1. Ta4Ru5Zn (space group P4/mmm), Vac_Ta[0] center (8-fold site), 40-atom supercell, elemental reference states: DFT (r2SCAN) defect formation energy 0.62 eV